First-principles data

Formula	Space group	System	Method	Remark	Result
moganite (SiO2)	C2/c	C on O's site, site 8f at 0.21 0.43 0.69	HSE	further charges may be stable	transition level above valence band (-1/-2) 5.24 eV; transition level below conduction band (-1/-2) 2.54 eV
Bi4(P2Se6)3	P-1	Se vacancy, site 2i at 0.17 0.78 0.3, in the growth that favours it most	r2SCAN+rVV10 with HSE06 band edges	further charges may be stable	formation energy with Fermi level at valence band top (charge 0) 0.46 eV
anti-Ruddlesden-Popper Sr4P2O	I4/mmm	-	r2SCAN+rVV10	-	volume 26.1 Å³/atom
magnesium oxide	-	V_O-Hᵢ	r²SCAN	the atom fills the vacancy; at or just beyond a band edge in HSE06	transition level above valence band (+1/-1) 5.82 eV
4H-silicon carbide	-	Cl_C-Nᵢ	HSE	-	transition level above valence band (0/-1) 2.97 eV; transition level below conduction band (0/-1) 0.17 eV
orthorhombic barium carbonate	Pnma	V_O, site 8d at 0.08 0.04 0.82, in the growth that favours it most	r2SCAN with HSE06 band edges	-	formation energy with Fermi level at valence band top (charge +2) -2.52 eV; formation energy with Fermi level at valence band top (charge +1) -1.04 eV; formation energy with Fermi level at valence band top (charge 0) 1.48 eV; formation energy with Fermi level at valence band top (charge -1) 7.35 eV
tetragonal indium	I4/mmm	aluminum dissolved at low concentration	r²SCAN	it replaces In	heat of solution from its element 0.59 eV; heat of solution at saturation 0.59 eV; change of volume -8.6 Å³ per solute atom
polar orthorhombic hafnium oxide	Pca2₁	F_O-Hᵢ	HSE	-	metastable transition level above valence band (+2/+1) 5.45 eV; metastable transition level below conduction band (+2/+1) 0.63 eV; metastable transition level above valence band (+1/0) 2.18 eV; metastable transition level below conduction band (+1/0) 3.90 eV; metastable transition level above valence band (0/-1) 5.63 eV; metastable transition level below conduction band (0/-1) 0.45 eV